Computed values

BiSbTe₃, two-dimensional crystal by PBE → E_mix (reference: Sb₂Te₃ and Bi₂Te₃ sheets of the same type) 2.454 meV/atom